First-principles data

Q: What does r²SCAN+U give for Bi2 O24 P6 V3 [P1]?
A: The hole mass (at 3° from [111]) is 44 m_e.

Task: estimate the r²SCAN+rVV10 result for Ag3 Dy2 Rb1 Te5 [Cmcm].
Answer: hole mass (along a) 0.17 m_e, hole mass (along c) 0.58 m_e and hole mass (along b) 1.6 m_e

Q: What does r²SCAN+rVV10 give for C8H8O6Zn [C2/c]?
A: The hole mass (along b) is 4.3 m_e, the hole mass (at 5° from a) is 25 m_e and the hole mass (at 5° from the normal to the ab plane) is 44 m_e.

Task: estimate the r²SCAN result for O4 S1 Sn1 [P2₁/c].
Answer: hole mass (at 17° from c) 2.7 m_e, hole mass (at 17° from the normal to the bc plane) 5.5 m_e and hole mass (along b) 12 m_e